Calculated properties

## orthorhombic Co2Cr3MnC4 (Cmcm)
DFT-PBE results
magnetic moment per atom: 0.00 μ_B/atom

## hexagonal CuZnO2 (P-6m2)
DFT-r2SCAN results
remark: doubtful
magnetic moment per atom: 0.25 μ_B/atom

## orthorhombic ordered Hf0.5Zr0.5MoO4 (Pmmm)
DFT-PBEsol results
magnetic moment per atom: 0.33 μ_B/atom

## triclinic MgLa4V3O12 (P-1)
PBE+U results
magnetic moment per atom: 0.15 μ_B/atom

## rhombohedral Li3Co3MnO8 (R-3m)
DFT-r2SCAN results
magnetic moment per atom: 0.20 μ_B/atom

## L21 Co2CrSi
DFT (LDA) results
magnetic moment per atom: 0.99 μ_B/atom

## CuSn3O4 (P4/mmm)
DFT-PBE results
magnetic moment per atom: 0.09 μ_B/atom

## triclinic Mg2Co2ZnO5 (P1)
DFT-r2SCAN results
magnetic moment per atom: 0.00 μ_B/atom